According to r2SCAN+rVV10, rhombohedral Bi<sub>8</sub>Te<sub>3</sub> (R-3m) has a colour CIELAB (L*) of 88, a colour CIELAB (a*) of -2, a colour CIELAB (b*) of -4 and a colour CIELAB (C*) of 4.

At the r²SCAN level, orthorhombic CaCuAl<sub>3</sub> (Pnma) shows a colour CIELAB (L*) of 83, a colour CIELAB (a*) of -1, a colour CIELAB (b*) of -2 and a colour CIELAB (C*) of 3.

At the r²SCAN level, hexagonal Rh<sub>6</sub>Sn<sub>4</sub>B (P6<sub>3</sub>/mmc) shows a colour CIELAB (L*) of 82, a colour CIELAB (a*) of -3, a colour CIELAB (b*) of 8 and a colour CIELAB (C*) of 9.

According to r2SCAN+rVV10, orthorhombic La<sub>7</sub>C<sub>2</sub>Bi<sub>3</sub> (Cmmm) has a colour CIELAB (L*) of 70, a colour CIELAB (a*) of 0.00, a colour CIELAB (b*) of -4 and a colour CIELAB (C*) of 4.